Within TPSS, tetragonal AgCuTlInSe4 (I-4, #82) (remark: doubtful: it includes the strain energy of another functional's geometry) is found to have an E_form of -0.26 eV atom⁻¹.

Within PBEsol, SrPdZnGa (R3m) is found to have a second-order elastic constant C13 of 22.87 GPa, a second-order elastic constant C33 of 79.49 GPa, a second-order elastic constant C44 of 12.91 GPa, an unscreened plasma energy averaged over polarisation directions of 4.691 eV, a bare in-plane plasma frequency ω_p,ab of 5.466 eV and a Drude plasma frequency for light polarized along c of 2.502 eV.

tetragonal VNi (P4/mmm, #123) was studied in SOGGA11, where its Θ_D (elastic) equals 451.0 K.

Within LDA, trigonal Mn2OSe (P3m1, #156) (at a pressure of 1 GPa) is found to have a volume per atom of 12.4 Å³ per atom.